Within PBE+SOC, a film with its surfaces parallel to the (110) planes of Ru-Zr compound RuZr (~11 Å thick, outermost Ru replaced by Co) is found to have a mean density of states in a window of roughly ±0.2 eV centred on E_F of 0.563 states/eV per atom.

HfZrSiGeO8 (Pm) was studied in PBEsol (remark: doubtful: it includes the strain energy of another functional's geometry), where its ΔH_mix relative to HfZrSi2O8 (Pm) and HfZrGe2O8 (Pm) equals 15.56 meV per atom.